Computed values

| Crystal | Symmetry | System | Theory | Remark | E_vac − E_VBM [eV] |
|---|---|---|---|---|---|
| CdSiSb2 | - | (110) thin film, thickness t ≈ 9 Å (ordered-cell indices), Bi substitution at the outermost Sb sites | HISS | - | 4.91 |
| PbMnTeO6(11-20) | P312 | 7.7 Å thick | r²SCAN | not the ground state | 6.61 |
| MnTiO4(100) | I-4m2 | 7.4 Å thick | r²SCAN | - | 6.87 |
| MgCdZn3Te5 | Imm2 | (100) surface, 4.4 Å film | HSE | - | 5.89 |
| IrAsTe | - | (010) thin film, ~12 Å thick | GGA-PBEsol | - | 5.03 |
| RuTaO4(110) | I41md | 9.6 Å thick | r2SCAN+rVV10 | - | 6.34 |
| KLaSSe | R3m | (11-20) surface, 6.5 Å film | GGA-PBEsol | - | 4.16 |
| Na2KP(100) | Pmmn | 4.9 Å thick | DFT-LDA | - | 2.76 |
| As2Se3 | - | sheet | r²SCAN | - | 5.23 |
| NbAl2KO6(001) | C2/c | 5.7 Å thick | HSE | - | 7.07 |
| MnCa2Br6 | - | neutral calcium vacancy in a sheet, simulation box of 27 atoms | HSE | - | 7.83 |
| UB2O6 | C2/c | ultrathin sheet, 2-layer-thick film | rVV10 | - | 8.17 |
| KBH4 | P42/nmc | (100) surface, 11.6 Å film | HISS | - | 7.89 |
| ordered InAs0.4Sb0.6(010) | Cm | 9.0 Å thick | GGA-PBEsol | - | 4.71 |
| Al2InNAs2 | - | (11-20) thin film, thickness t ≈ 8 Å (ordered-cell indices), P substitution at the outermost As sites | TASK | - | 5.62 |
| BiSeBr | P3m1 | sheet, 2 layers | r2SCAN+D3(BJ) | doubtful | 5.99 |